Within ωB97M-V//ωB97X-D3(BJ), the abstraction reaction H + Sb(N(CH₃)₂)3 → Sb(CH₃NCH₂)(N(CH₃)₂)2 + H₂ (gas phase) is found to have a reaction enthalpy at 298 K of -56.6 kJ/mol, a Gibbs energy of reaction at 100 °C and 1 bar of -68.2 kJ/mol, a Gibbs energy of reaction at 200 °C and 1 bar of -71.6 kJ/mol, a Gibbs energy of reaction at 300 °C and 1 bar of -75.2 kJ/mol and a Gibbs energy of reaction at 400 °C and 1 bar of -78.9 kJ/mol.